| Crystal | Space group | Case | Theory | Remark | Result |
|---|---|---|---|---|---|
| CuAl2-type Mo2B | - | +1% uniaxial strain along [001], other dimensions held | PET-OMAD-S (machine-learned potential) | - | energy relative to the unstrained cell 1.519 meV/atom; uniaxial stress, positive in tension 4.059 GPa |
| InAlPSb | P21/m, no. 11 | +2% biaxial strain in the (001) plane | HSE12s | doubtful | energy relative to the unstrained cell 4.779 meV/atom |
| BaMg2P2O8 | P-3, no. 147 | -3% biaxial strain in the (0001) plane, other dimensions held | SevenNet-0 (machine-learned potential) | - | energy relative to the unstrained cell 14.59 meV/atom; mean in-plane stress, positive in tension -5.294 GPa |
| tetragonal Cu2CdGeSe4 | - | -3% biaxial strain in the (100) plane | r2SCAN | - | energy relative to the unstrained cell 9.436 meV/atom; mean in-plane stress, positive in tension -2.150 GPa |
| MgCdCoAs2O8 | P1, no. 1 | +0.8% biaxial strain in the (001) plane | MACE-MPA-0 (machine-learned potential) | - | energy relative to the unstrained cell 0.743 meV/atom; mean in-plane stress, positive in tension 1.104 GPa |
| Mn4Ni5 | I4/mmm, no. 139 | +3% biaxial strain in the (001) plane, other dimensions held | r2SCAN | not the ground state; doubtful | energy relative to the unstrained cell 18.30 meV/atom; mean in-plane stress, positive in tension 7.665 GPa |
| Li6PO5Br | F-43m | +0.5% biaxial strain in the (001) plane | SevenNet-0 (machine-learned potential) | - | energy relative to the unstrained cell 0.180 meV/atom; mean in-plane stress, positive in tension 0.502 GPa |
| IrNi5 | P-62m, no. 189 | +0.75% biaxial strain in the (0001) plane | LDA | - | energy relative to the unstrained cell 1.911 meV/atom; mean in-plane stress, positive in tension 3.488 GPa |
| FePt6Ni | P4/mmm | -1% biaxial strain in the (001) plane | EAM (force field) | - | energy relative to the unstrained cell 2.244 meV/atom; mean in-plane stress, positive in tension -2.614 GPa |
| BaNiO3 | P63mc, no. 186 | +2% biaxial strain in the (10-10) plane | PET-OMat-S (machine-learned potential) | doubtful | energy relative to the unstrained cell 5.793 meV/atom; mean in-plane stress, positive in tension 3.107 GPa |
| Mg3ZnV2O8 | R-3m, no. 166 | -2.4% uniaxial strain along [0001] | MACE-MPA-0 (machine-learned potential) | - | energy relative to the unstrained cell 3.782 meV/atom; uniaxial stress, positive in tension -4.521 GPa |
| LaYAg3Zn | Cm, no. 8 | -2% biaxial strain in the (100) plane | SevenNet-l3i5 (machine-learned potential) | - | energy relative to the unstrained cell 3.467 meV/atom; mean in-plane stress, positive in tension -1.244 GPa |
| Hf2ZrCo | Cmc21, no. 36 | -0.8% uniaxial strain along [100] | PET-MAD-S 1.6 (machine-learned potential) | - | energy relative to the unstrained cell 0.529 meV/atom; uniaxial stress, positive in tension -1.080 GPa |
| Hg3TeSe2 | Cmc21, no. 36 | -3% uniaxial strain along [001], other dimensions held | Stillinger-Weber (force field) | - | energy relative to the unstrained cell 6.391 meV/atom; uniaxial stress, positive in tension -2.297 GPa |
| SrLaCuS3 | Cmcm, no. 63 | +1.6% uniaxial strain along [010] | r2SCAN | - | energy relative to the unstrained cell 0.891 meV/atom; uniaxial stress, positive in tension 0.845 GPa |
| gamma-InSe | R3m | -2.4% biaxial strain in the (10-10) plane | rev-vdW-DF2 | - | energy relative to the unstrained cell 5.921 meV/atom; mean in-plane stress, positive in tension -1.363 GPa |
| BaCuO2 | Cmmm, no. 65 | -0.8% uniaxial strain along [010] | HSE06 | - | energy relative to the unstrained cell 0.705 meV/atom; uniaxial stress, positive in tension -1.858 GPa |
| In2B3N4As | Imm2 | +4.5% biaxial strain in the (001) plane | r2SCAN+D3(BJ) | - | energy relative to the unstrained cell 45.13 meV/atom; mean in-plane stress, positive in tension 13.46 GPa |
| orthorhombic-I HfO2 | Pbca, no. 61 | +4.5% shear strain between [001] and [010] | PET-OMAD-S (machine-learned potential) | - | energy relative to the unstrained cell 9.148 meV/atom; shear stress 5.960 GPa |
| coesite (SiO2) | - | +0.8% biaxial strain in the (010) plane | PET-MAD-S 1.6 (machine-learned potential) | - | energy relative to the unstrained cell 1.049 meV/atom; mean in-plane stress, positive in tension 1.832 GPa |
| In6TeSe2S3 | P3m1, no. 156 | -2% uniaxial strain along [11-20] | optPBE-vdW | - | energy relative to the unstrained cell 2.064 meV/atom; uniaxial stress, positive in tension -1.080 GPa |
| CsRb2CdF5 | Immm, no. 71 | -1.5% biaxial strain in the (100) plane | PET-OMat-S+D3(BJ) (machine-learned potential) | - | energy relative to the unstrained cell 2.164 meV/atom; mean in-plane stress, positive in tension -1.118 GPa |
| YCo5 | P6/mmm, no. 191 | +1% uniaxial strain along [11-20] | PET-OMat-S (machine-learned potential) | - | energy relative to the unstrained cell 0.565 meV/atom; uniaxial stress, positive in tension 1.275 GPa |
| Ag3Pd3InSb | Imm2 | +2.4% biaxial strain in the (010) plane | PET-OMat-S (machine-learned potential) | - | energy relative to the unstrained cell 8.697 meV/atom; mean in-plane stress, positive in tension 3.051 GPa |